DFT results

At the r²SCAN level, MgCrTeO6 (space group P312) shows an E_form of -1.86 eV per atom.
At the LDA level, In3AlNAs3 (space group Cm) shows an E_form of -0.22 eV per atom.
At the PBEsol level, GaPOS3 (space group P1) shows an E_form of -0.83 eV per atom.
At the PBEsol level, Li2InAlSe4 (space group I-4) shows an E_form of -0.95 eV per atom.
According to r²SCAN, LiKPdH2 (space group I4mm) has an E_form of -0.30 eV per atom.
According to optB86b-vdW, AgCuHgPbSe4 (space group I-4) (remark: doubtful: it includes the strain energy of another functional's geometry) has an E_form of -0.13 eV per atom.
According to r²SCAN+D3(BJ)-ATM, Ba3SrAsBiO (space group Imm2) has an E_form of -1.79 eV per atom.
According to r²SCAN+rVV10, MgTaRu2 (space group Fm-3m) (remark: doubtful: it includes the strain energy of another functional's geometry) has an E_form of -0.38 eV per atom.
At the r²SCAN level, CoCu2 (space group P-62m) shows an E_form of 0.25 eV per atom.
At the PET-OMat-S (machine-learned potential) level, Na3GaI4 (space group I4/mmm) shows an E_form of -1.15 eV per atom.
According to HSE06, Hf4AlP (space group I422) (remark: doubtful: it includes the strain energy of another functional's geometry) has an E_form of -0.77 eV per atom.
At the HSE06 level, Mo2RhNi (space group Pmmm) (remark: doubtful: it includes the strain energy of another functional's geometry) shows an E_form of -0.03 eV per atom.
At the PBEsol level, Li4Cl3Br (space group Pm-3m) shows an E_form of -1.82 eV per atom.
At the PBEsol level, Zr2SSeTe2 (space group Imm2) shows an E_form of -0.99 eV per atom.
According to WC, KAg2Cu3P2 (space group R-3m) (remark: doubtful: it includes the strain energy of another functional's geometry) has an E_form of -0.08 eV per atom.
At the SCAN+rVV10 level, Mg4ZrAg (space group P4/mmm) shows an E_form of -0.11 eV per atom.
According to PET-OMat-S (machine-learned potential), HfPtGe2 (space group P4/nmm) has an E_form of -0.55 eV per atom.
According to SevenNet-0 (machine-learned potential), YZrBi (space group P4/nmm) has an E_form of -0.55 eV per atom.
At the r²SCAN level, VSbO5 (space group C2/c) shows an E_form of -1.98 eV per atom.
At the LDA level, wurtzite HgS (space group P63mc) shows an E_form of -0.28 eV per atom. Experiment gives HgS (phase not stated) a formation enthalpy of -0.299 eV/atom.
According to rVV10, TaVB4 (space group P6/mmm) has an E_form of -0.62 eV per atom.
At the MACE-MPA-0 (machine-learned potential) level, Na2InSbBr6 (space group R3) shows an E_form of -1.17 eV per atom.
According to r²SCAN+rVV10, TiPtGe (space group P-6m2) has an E_form of -0.82 eV per atom.
At the r²SCAN+SOC level, MgAu2SnSe3Te (space group Cm) shows an E_form of -0.39 eV per atom.
At the vdW-DF2 level, CsPbCO3F (space group P-6m2) shows an E_form of -2.04 eV per atom.
At the PBEsol level, HfZr2Se3Te3 (space group Cm) (remark: doubtful: it includes the strain energy of another functional's geometry) shows an E_form of -1.09 eV per atom.
At the HSE06 level, RhGeO4 (space group Cmmm) shows an E_form of -1.14 eV per atom.
At the PBEsol level, Hf3Si4C7 (space group R3m) shows an E_form of -0.07 eV per atom.
According to PBEsol, AlInB2PAs3 (space group Cm) has an E_form of 0.05 eV per atom.
According to r²SCAN+rVV10, Al8As3N5 (space group I-4m2) (remark: doubtful: it includes the strain energy of another functional's geometry) has an E_form of -0.87 eV per atom.
At the MACE-MPA-0 (machine-learned potential) level, In3As2 (space group P-3m1) (remark: doubtful: it relaxed to a cell whose proportions differ from the given one's by over 8%) shows an E_form of -0.04 eV per atom.
According to RPA@r²SCAN, NaBeP (space group P-6m2) has an E_form of -0.60 eV per atom.